Within ωB97M-V/SMD//B3LYP-D4, the reaction of Si(OH)3-OH with OH⁻ in water that cleaves its Si-O bond (microsolvated by 6 extra waters, 1 mol/L etchant, associative route) (remark: this method missed its lab check; the change with temperature is unreliable) is found to have a Gibbs energy barrier at 80 °C (largest rise from the reactants or any minimum reached first) of 57.3 kJ/mol and a log10 of the Eyring rate per bond in s⁻¹ (80 °C, 1 mol/L of etchant) of 4.4.
the Si-Si bond-breaking attack of OH⁻(aq) on the SiH2(SiH3)-SiH3 cluster model of silicon (no further explicit waters, etchant at 1 mol/L, associative path) was studied in ωB97M-V/SMD//B3LYP-D4 (remark: this method missed its lab check; the change with temperature is unreliable; with so few waters the barrier may be far off), where its Gibbs energy barrier at 80 °C (largest rise from the reactants or any minimum reached first) equals 33.8 kJ/mol and its log10 of the Eyring rate per bond in s⁻¹ (80 °C, 1 mol/L of etchant) equals 7.9.
Within ωB97M-V/SMD//B3LYP-D4, the aqueous-phase hydrolysis of the In-As linkage by water in the In(OH)2(H2O)-AsH2 cluster representing InAs (etchant at 1 mol/L, no additional explicit waters, hydrolysis path) (remark: this method missed its lab check; the change with temperature is unreliable; the metal has fewer neighbors than in many solids, so may react far more easily than its film; the metal may hold too few waters; ωB97M-V's barriers on metals are below measured ones) is found to have a Gibbs energy barrier at 80 °C (largest rise from the reactants or any minimum reached first) of 122.8 kJ/mol, a log10 of the Eyring rate per bond in s⁻¹ (80 °C, in pure water) of -5.3, a Gibbs energy barrier at 160 °C (largest rise from the reactants or any minimum reached first) of 131.4 kJ/mol and a log10 of the Eyring rate per bond in s⁻¹ (160 °C, in pure water) of -2.9.
the aqueous cleavage of the Si-Si bond of SiF3-SiH2SiH3 (a cluster model of silicon) by water (3 further explicit waters, in pure water, associative path) was studied in ωB97M-V/SMD//B3LYP-D4 (remark: this method missed its lab check; the change with temperature is unreliable), where its Gibbs energy barrier at 80 °C (largest rise from the reactants or any minimum reached first) equals 94.9 kJ/mol, its log10 of the Eyring rate per bond in s⁻¹ (80 °C, in pure water) equals -1.2, its Gibbs energy barrier at 160 °C (largest rise from the reactants or any minimum reached first) equals 107.9 kJ/mol and its log10 of the Eyring rate per bond in s⁻¹ (160 °C, in pure water) equals -0.1.
the aqueous Si–Ge oxidation reaction between H2O2 and the Si(GeH3)(SiH3)(OH)–GeH3 molecular cluster model of SiGe (3 more waters included explicitly, 1 mol dm⁻³ etchant, oxidation proceeds stepwise) was studied in ωB97M-V/SMD//B3LYP-D4 (remark: this method missed its lab check; the change with temperature is unreliable; ωB97M-V's barriers for Ge and SiGe are far above those from measured etch rates), where its Gibbs energy barrier at 80 °C (largest rise from the reactants or any minimum reached first) equals 107.0 kJ/mol and its log10 of the Eyring rate per bond in s⁻¹ (80 °C, 1 mol/L of etchant) equals -3.0.
Within ωB97M-V/SMD//B3LYP-D4, OH⁻-induced rupture of the Si–Si bond in the model SiGe cluster SiF3-Si(GeH3)3 in water (microsolvated by 3 extra waters, 1 mol/L etchant, associative route) (remark: this method missed its lab check; the change with temperature is unreliable) is found to have a Gibbs energy barrier at 80 °C (largest rise from the reactants or any minimum reached first) of 51.8 kJ/mol and a log10 of the Eyring rate per bond in s⁻¹ (80 °C, 1 mol/L of etchant) of 5.2.
Within ωB97M-V/SMD//B3LYP-D4, the aqueous cleavage of the Si-O bond of Si(C2H5)(CH3)2-OSiH3 (a cluster model of a silylated oxide or low-k film) by water (helped by H3PO4) (1 M etchant, +3 explicit H2O, direct reaction, no adduct formed) (remark: this method missed its lab check; the change with temperature is unreliable) is found to have a Gibbs energy barrier at 80 °C (largest rise from the reactants or any minimum reached first) of 110.2 kJ/mol, a log10 of the Eyring rate per bond in s⁻¹ (80 °C, 1 mol/L of etchant) of -3.4, a Gibbs energy barrier at 160 °C (largest rise from the reactants or any minimum reached first) of 126.6 kJ/mol and a log10 of the Eyring rate per bond in s⁻¹ (160 °C, 1 mol/L of etchant) of -2.3.
Within ωB97M-V/SMD//B3LYP-D4, the aqueous cleavage of the Si-C bond of Si(OH)2F-CH2SiH3 (a cluster model of SiC or SiCO) by water (helped by ethylenediamine) (microsolvated by 3 extra waters, 1 mol/L etchant, associative route) (remark: this method missed its lab check; the change with temperature is unreliable) is found to have a Gibbs energy barrier at 80 °C (largest rise from the reactants or any minimum reached first) of 130.0 kJ/mol and a log10 of the Eyring rate per bond in s⁻¹ (80 °C, 1 mol/L of etchant) of -6.4.
Si–O bond cleavage in Si(OH)F2-OSiH3 (a cluster model of SiO2) by HF in aqueous solution (microsolvated by 4 extra waters, 1 mol/L etchant, associative route) was studied in ωB97M-V/SMD//B3LYP-D4 (remark: this method missed its lab check; the change with temperature is unreliable), where its Gibbs energy barrier at 80 °C (largest rise from the reactants or any minimum reached first) equals 48.5 kJ/mol and its log10 of the Eyring rate per bond in s⁻¹ (80 °C, 1 mol/L of etchant) equals 5.7.
Within ωB97M-V/SMD//B3LYP-D4, oxidation of the Si-Si bond of SiH2(OH)-SiH3 (Si cluster model) by peracetic acid(aq) with HF(aq) (microsolvated by 3 additional waters, 1 M etchant with its components preassociated, oxidation via a stepwise route) (remark: this method missed its lab check; the change with temperature is unreliable) is found to have a Gibbs energy barrier at 80 °C (largest rise from the reactants or any minimum reached first) of 96.6 kJ/mol and a log10 of the Eyring rate per bond in s⁻¹ (80 °C, 1 mol/L of preassociated etchant) of -1.4.
the splitting of Ge(OH)3-OSiH3 (model cluster for the oxide of SiGe) at its Ge–O bond with HF2⁻ as the etchant in aqueous medium (microsolvated with 1 extra H2O, 1 mol·L⁻¹ etchant, associative (via adduct)) was studied in ωB97M-V/SMD//B3LYP-D4 (remark: this method missed its lab check; the change with temperature is unreliable; with so few waters the barrier may be far off), where its Gibbs energy barrier at 80 °C (largest rise from the reactants or any minimum reached first) equals 32.3 kJ/mol and its log10 of the Eyring rate per bond in s⁻¹ (80 °C, 1 mol/L of etchant) equals 8.1.
Within ωB97M-V/SMD//B3LYP-D4, the hydrolysis of the Ge-Ge bond in Ge(GeH3)(OH)2-GeH3 (a cluster model of germanium) in aqueous solution (no-adduct direct mechanism, +1 explicit H2O, neat water) (remark: this method missed its lab check; the change with temperature is unreliable; ωB97M-V's barriers for Ge and SiGe are far above those from measured etch rates) is found to have a Gibbs energy barrier at 80 °C (largest rise from the reactants or any minimum reached first) of 161.0 kJ/mol, a log10 of the Eyring rate per bond in s⁻¹ (80 °C, in pure water) of -10.9, a Gibbs energy barrier at 160 °C (largest rise from the reactants or any minimum reached first) of 172.1 kJ/mol and a log10 of the Eyring rate per bond in s⁻¹ (160 °C, in pure water) of -7.8.